Computed values

HSE06 run on Li2CdSb, (110) film, approximately 7 Å thick finished: average DOS within approximately ±0.2 eV of the Fermi level = 0.244 states/eV per atom
PBEsol+SOC run on rhombohedral MnPt3O8 [R-3m, No. 166], sheet, 2-layer (remark: not the ground state) finished: magnetic moment = 0.25 Bohr magnetons per atom
r2SCAN+rVV10 run on monoclinic Cd2ZnS2Te [Cm, No. 8] finished: computed largest E_g near the Fermi energy = 0.970 eV, computed highest occupied to lowest unoccupied eigenvalue gap = 0.970 eV
HSE06 run on Al8C3N4 [R-3m], H substituting for N (site 2 of 2), 1 in 12 finished: average DOS within approximately ±0.4 eV of the Fermi level = 0.061 states/eV per atom
HISS run on tetragonal Zr4AuIn3 [P4/mmm, No. 123] finished: average DOS within approximately ±0.4 eV of the Fermi level = 0.487 states/eV per atom
r2SCAN run on Pd6AuCu2Sn3 [Pmmm], Ga substituting for Cu, 12.5% Ga finished: unit-cell parameter a = 3.785 Å, b lattice parameter = 4.130 Å, cell length c = 12.26 Å, ⟨d⟩ from the doped site to its 12 NNs = 2.806 Å, volume change per atom = 0.773 %
HISS run on hexagonal MgCu3Ga2 [P63/mmc, No. 194], (10-10) surface, 7.2 Å thick film (remark: doubtful: it includes the strain energy of another functional's geometry) finished: E_surf = 1.36 J/m^2
PBEsol run on monoclinic Fe6Co4PdNi [P2/m, No. 10], Pd(Co)^0 center (site 1 of 2), relative to the pure elements, supercell of 24 atoms finished: ΔE_f = 0.42 eV
PBEsol run on monoclinic rubidium metaphosphate [P21/c, No. 14], Cs(Rb) center, 1 out of 8 (remark: doubtful: the cell isn't fully relaxed) finished: substitution energy = -0.01 eV
rMS-RPBEl run on tetragonal AgGaAl5 [P4/mmm, No. 123] finished: average DOS within approximately ±0.4 eV of the Fermi level = 0.395 states/eV per atom
PET-OMat-S (machine-learned potential) run on monoclinic ZnIn2SeS3 [Cm, No. 8] finished: cell volume per atom = 25.6 Å3/atom
r2SCAN run on tetragonal SrRuPF [P4/nmm, No. 129], (100) surface, 14.0 Å thick film finished: computed E_gap = 0.00 eV
PBEsol run on BaCa2Mg2In2 [R-3m], (11-20) surface, 5.1 Å film finished: work function φ = 3.15 eV
r2SCAN run on Cu6InO8 [Fm-3m], Pb substituting for In, 1 in 4 finished: average DOS within approximately ±0.4 eV of the Fermi level = 0.429 states/eV per atom
HSE06 run on cubic Sr2Ca6IrPd [Fm-3m, No. 225], Ir(Ca)^0 center, periodic cell with 40 atoms finished: average DOS within approximately ±0.4 eV of the Fermi level = 0.591 states/eV per atom
PBEsol run on HfW2RuO8 [Cmm2], (010) surface, 6.9 Å film finished: work function φ = 5.11 eV
MACE-MPA-0 (machine-learned potential) run on orthorhombic TiMnSb [Pnma, No. 62], (010) surface, 7.6 Å thick film finished: E_surf = 1.21 J/m^2
HSE12s run on V7Co [I4/mmm], (100) surface, 6.2 Å film finished: work function φ = 4.81 eV
mBEEF run on orthorhombic SrMg5Pd2 [Immm, No. 71], (010) surface, 12.2 Å thick film (remark: doubtful) finished: average DOS within approximately ±0.2 eV of the Fermi level = 0.499 states/eV per atom
HSE06 run on rhombohedral Ta3W3Mo [R3m, No. 160], (11-20) surface, 6.8 Å thick film finished: work function φ = 4.86 eV
MACE-MPA-0 (machine-learned potential) run on FeCoSb4 [P2/m], neutral Fe-on-Co antisite, 24-atom cell, from the pure elements finished: ΔE_f = 0.41 eV
PBEsol run on tetragonal cadmium fluoride [P42/mnm, No. 136], In(Cd) center, 1 out of 8 finished: substitution energy = -0.12 eV
r2SCAN run on trigonal Mg2NiO3 [P-3m1, No. 164], (11-20) surface, 8.9 Å thick film finished: E_vac − E_CBM = 3.41 eV
r2SCAN+rVV10 run on orthorhombic ordered In0.5Ga0.5P0.5Sb0.5 [Pmm2, No. 25], (100) surface, 18.9 Å thick film finished: E_vac − E_CBM = 4.18 eV
PET-OMat-S (machine-learned potential) run on Ti4MnRh3 [P4/mmm] finished: bulk elastic modulus = 183 GPa
HSE06 run on BeTlSbCl6 [P3], sheet, 2 layers (remark: doubtful) finished: E_vac − E_CBM = 1.42 eV
PBEsol run on tetragonal Sc5Al3 [P4/mmm, No. 123] finished: E_f = -0.36 eV atom⁻¹
r2SCAN run on rhombohedral TiW3 [R-3m, No. 166] finished: cell volume per atom = 15.8 Å3/atom
optB86b-vdW run on cubic Sb5Se8 [F-43m, No. 216], Te(Se) center (3-fold site), 1 out of 32 (remark: doubtful: the cells may differ in a second way, such as a distortion that only some of them made, so their differences needn't come from the stated change) finished: average DOS within approximately ±0.4 eV of the Fermi level = 0.239 states/eV per atom
BLYP run on monoclinic Lu5Ir2 [C2/c, No. 15] finished: average DOS within approximately ±0.4 eV of the Fermi level = 0.866 states/eV per atom
MS0 run on rhombohedral Li4Pt3Si [R32, No. 155], Sn(Si) center, 1 out of 4 (remark: doubtful: it includes the strain energy of another functional's geometry) finished: substitution energy = 1.20 eV
PBEsol run on monoclinic Ta5Co [C2/m, No. 12], (100) surface, 9.6 Å thick film finished: average nearest-neighbor distance = 2.650 Å, film thickness measured between the outermost atomic centers = 7.656 Å, minimum nearest-neighbour distance = 2.593 Å